Calculated properties

| crystal | system | functional | remark | result |
|---|---|---|---|---|
| single B-for-Ti substitution 4.2 Å deep in the Si-terminated C49-TiSi2(021) slab | axes a < c < b, B relaxes off the site | RPBE on rescaled rev-vdW-DF2 geometries | the same calculation in rev-vdW-DF2 missed its lab check on pure metals; the real surface would probably be partly covered by its own adatoms; metastable, as a structure with a displaced host atom lies lower | substitution energy E_sub with BH3 gas minus 3/2 H2 as the B reservoir and solid Ti as the Ti reservoir 3.46 eV |
| an adlayer of AlCl on Ni(111) | 0.85 nm² cell | rev-vdW-DF2 | - | electron work function at a surface coverage of 9.4 nm⁻² 4.59 eV; q_Bader per adsorbate (average, 9.4 nm⁻²) 0.98 e; electron work function at a surface coverage of 10.6 nm⁻² 4.54 eV; q_Bader per adsorbate (average, 10.6 nm⁻²) 0.96 e |
| Ti single atom + 21.8° 5/7 tilt GB (N-N bonds) in free-standing h-BN monolayer | - | r2SCAN+rVV10 | not checked against measurements; a lower path may be missing; the highest hop lies on one face, not in the crossing | activation energy for penetration of the sheet from its lowest-energy site 3.18 eV |
| adsorbate-free Ir(111) | C atom (in C6H18N3Si; bonded to 3 H and N; C-N 1.48 Å; one of 5 alike) of reacted SiH(NMe2)3 (split into C6H18N3Si (on Ir) and H (on Ir)), surface coverage 0.98 nm⁻² | RPBE ΔSCF on r2SCAN+rVV10 geometries | not checked against measurements; other products may be lower | C 1s core-level shift relative to C bonded to 3 H and N in gas-phase SiH(NMe2)3, with the work function of the adsorbate-free surface added -0.32 eV |
| β-Si3N4 | substitutional P on the Si site, net spin moment: 1 μB for charge -2, 0 μB for charge -3 | HISS | it has rearranged away from the named sites; one charge is never the lowest (negative U); such values missed their lab check | E_opt (vertical), electron photoionization to the conduction band from charge -3 2.79 eV; vertical emission energy for radiative hole capture at charge state -3 3.83 eV; vertical hole photoionization energy of the defect in charge state -2 6.62 eV |
| amorphous Ga-Zn-O with Ga:Zn = 1:5 | O atom (neighbours Ga at 1.88 Å (which has 3 O), Zn at 2.03 Å (4 O), Zn at 2.04 Å (4 O), Zn at 2.10 Å (4 O); 3.47 Å from the defect) at an O vacancy holding one H (charge 0; as H on metal; the missing O was bonded to 1 Ga and 3 Zn; nearest metals Ga at 1.7 Å, Zn at 2.0 Å, Zn at 2.0 Å, Zn at 2.2 Å and Zn at 3.1 Å) | HSE06 on r2SCAN geometries | not checked against measurements; a learned potential made the glass; this form is never the stable one in HSE06 | isotropic ¹⁷O hyperfine constant a_iso -47.8 MHz; principal ¹⁷O HFCC (smallest in magnitude) -35.6 MHz; ¹⁷O hyperfine principal value (intermediate in magnitude) -36.0 MHz; largest-magnitude principal component of the oxygen-17 hyperfine interaction -71.8 MHz |
| gas-phase EI fragmentation of InH3(OH2) giving [InH3]⁺ (a loose complex of fragments) + H2O + 2e⁻ | - | PBE0-D3(BJ)//ωB97X-D3(BJ) | not checked against measurements | reaction threshold energy from thermochemistry at 0 K 9.87 eV |
| anatase TiO2 | missing O atom, charge +2, atom: Ti with 5 O at 1.80 to 1.93 Å, 1.8 Å from the defect | HSE06 ΔSCF on r2SCAN geometries | such values missed their lab check, which had only other elements | change in titanium 2p binding energy from its perfect-crystal value -0.27 eV |